We ran optB88-vdW//rev-vdW-DF2 on the reaction HfCp2Cl2* → HfCp2Cl* + Cl* on Si-terminated HfSi(210) (axes b < c < a) (remark: the same calculation in rev-vdW-DF2 missed its lab check; the top lies below the separated reactants or products) and found that its energy barrier for the surface reaction from the adsorbed initial state is 0.09 eV and its transition-state level on the energy profile, with the gas-phase reactant as zero is -1.98 eV. When the reaction MoO2(acac)2* → MoO2(CH3C(O)CC(CH3)O)(acac)* + H* on Mo(110) precovered with 9.1 NH per nm² (1.75 nm² cell, acac: acetylacetonate) is calculated with optB88-vdW//rev-vdW-DF2 (remark: the same calculation in rev-vdW-DF2 missed its lab check on clean surfaces' barriers; the layer rearranges into a higher form than its reference, and a lower one may exist; the layer has a lower arrangement that the search missed), the energy barrier for the surface reaction from the adsorbed initial state is 0.90 eV. When the dissociation of adsorbed RhF₆ into adsorbed RhF₅ and F on Al-precovered Rh(111) (11.9 Al atoms per nm²) (lateral cell area: 1.01 nm²) is calculated with rev-vdW-DF2 (remark: this method missed its lab check on clean surfaces' barriers; it may split as it lands; the search may have missed a lower arrangement of the layer; further bonds break past the saddle), the energy barrier for the surface reaction from the adsorbed initial state is 0.03 eV. When the elementary step CH₂C(O)CC(CH)O* → CH₂C(O)CCO* + CH* on Ir(211) at an O precoverage of 3.7 nm⁻² (lateral cell area: 1.09 nm²) is calculated with optB88-vdW//rev-vdW-DF2 (remark: the same calculation in rev-vdW-DF2 missed its lab check on clean surfaces' barriers), the energy barrier for the surface reaction from the adsorbed initial state is 1.37 eV, the reverse activation energy relative to the separately adsorbed products is 1.41 eV and the E_TS(covered) − E_TS(clean), both relative to the gas phase is 1.29 eV. We ran RPBE//rev-vdW-DF2 on the elementary step CN* → C* + N* on CoSi₂(110) (Co/Si-terminated) and found that its energy barrier for the surface reaction from the adsorbed initial state is 1.48 eV. When the reaction Si2H6* → 2 SiH3* on Ni-terminated δ-Ni2Si(100) (axes b < a < c) precovered with 2.9 CH2CHCH2 per nm² (lateral cell area: 1.05 nm²) is calculated with r2SCAN+rVV10//rev-vdW-DF2 (remark: the same calculation in rev-vdW-DF2 missed its lab check on clean surfaces' barriers; the layer rearranges into a higher form than its reference, and a lower one may exist; it may split as it lands; only an estimate, as no saddle converged), the energy barrier for the surface reaction from the adsorbed initial state is 0.78 eV. When the reaction Ti(CH3)(Cp)* → Ti(Cp)* + CH3* on Si/Ti-terminated Ti5Si3(0001) is calculated with rev-vdW-DF2 (remark: this method missed its lab check; the program warned about an electronic state), the energy barrier for the surface reaction from the adsorbed initial state is 0.61 eV. We ran r2SCAN+rVV10//rev-vdW-DF2 on N(CH₃)₂* → CH₃NCH₂* + H* on the Al-terminated Ni₂Al₃(101̄1) surface (remark: the same calculation in rev-vdW-DF2 missed its lab check; the barrier may be too low, as DFT didn't follow the whole path) and found that its energy barrier for the surface reaction from the adsorbed initial state is 1.13 eV.